DFT results

| Formula | Case | Functional | Remark | Result |
|---|---|---|---|---|
| hydroxylated (001) surface of anatase TiO2 with 4.7 terminal OH groups per nm² | Br atom (in Br2Ti; bonded to Ti; accepting an H bond from O; one of 2 alike) of the adsorbed product of the step O-H* + O-TiBr3* → (O)2TiBr2* + HBr (earlier: TiBr4 binds at O-H and loses Br as HBr), θ = 0.78 nm⁻² | r2SCAN ΔSCF on r2SCAN+rVV10 geometries | not checked against measurements; the real surface's full reconstruction is left out; the product may have lower forms | Br 3d5/2 binding energy shift relative to Br bonded to Ti in gas-phase TiBr4 -1.36 eV; Br 3d5/2 binding-energy shift excluding final-state relaxation, relative to Br bound to Ti in gaseous TiBr4 -0.44 eV; screening contribution to the Br 3d5/2 binding energy shift with respect to Br bound to Ti in gaseous TiBr4 -0.92 eV |
| GaN(10-10), with one NH2 on each top Ga and one H on each top N | Br atom (no bond to the surface; accepting 5 H bonds from N) of reacted HBr (split into Br (with no bond to the surface) and H (on N)), coverage 1.01 per nm² | r2SCAN ΔSCF on r2SCAN+rVV10 geometries | not checked against measurements; other products may be lower | Br 3d5/2 binding energy shift relative to Br bonded to H in gas-phase HBr -5.54 eV; Br 3d5/2 binding-energy shift excluding final-state relaxation, relative to Br bound to H in gaseous HBr -3.17 eV; screening contribution to the Br 3d5/2 binding energy shift with respect to Br bound to H in gaseous HBr -2.37 eV |
| Si(100)-2×1 surface saturated with H–Si–Si–OH dimers, all oriented the same way within a row | Br atom (bonded to Ti; one of 4 alike) of intact adsorbed TiBr4, θ = 0.85 nm⁻² | PBEsol ΔSCF on r2SCAN+rVV10 geometries | not checked against measurements; the surface is metastable, as it has a lower form; less sure, as electrons probably drifted into a level that the hole pulls down | Br 3d5/2 binding energy shift relative to Br bonded to Ti in gas-phase TiBr4 -2.31 eV |
| amorphous SiO2 with 2.1 OSiMe3 and 2.1 OH per nm² | Br atom (bonded to Hf; Br-Hf 2.50 Å; one of 2 alike) of intact adsorbed HfBr4, coverage 0.69 per nm² | HSE06 ΔSCF on r2SCAN+rVV10 geometries | not checked against measurements; one small patch, and a learned potential made the glass; the surface is metastable, as it has a lower form | Br 3d5/2 binding energy shift relative to Br bonded to Hf in gas-phase HfBr4 -2.44 eV |
| bare β-Si3N4(10-10) | Br atom (bonded to Si of the surface) of reacted HBr (split into Br (on Si) and H (on N)), coverage 0.76 per nm² | PBEsol ΔSCF on r2SCAN+rVV10 geometries | not checked against measurements; other products may be lower | Br 3d5/2 binding energy shift relative to Br bonded to H in gas-phase HBr -1.84 eV |